formula & space group & theory & result \\
\hline
TiRhPt2 & P4/mmm, tetragonal & r2SCAN & bulk modulus 261 GPa \\
VMnRh4Ga2 & P4/mmm, tetragonal & r2SCAN & modulus of the manganese nuclear quadrupole coupling e²Qq/h 0.900 MHz; highest NQR transition frequency for Mn 0.270 MHz; principal component of the electric field gradient at the rhodium site 3.70 ×10²¹ V/m²; Rh-site field-gradient asymmetry parameter 0.11 \\
CsTlGa2Cl8 & R-3, rhombohedral & r2SCAN+rVV10 & 5p orbital population per Cs atom (occupied states) 6.0; occupied Cs 5p band center relative to the valence band maximum -5.95 eV; 6s orbital population per Tl atom (occupied states) 2.0; occupied Tl 6s band center relative to the valence band maximum -2.45 eV; 6p orbital population per Tl atom (occupied states) 0.6; 4s orbital population per Ga atom (occupied states) 0.9 \\
Mg2Ni3Ge & P63/mmc, hexagonal & r2SCAN & imaginary dielectric function ε2 (interband only) at 3 eV 11; imaginary dielectric function ε2 (interband only) at 5 eV 7.1 \\